{"formula": "Al2S2Se3Zn2", "sg": "P-3m1, no. 164", "xc": "HSE06+D3(BJ)", "calculated band gap [eV]": 1.2}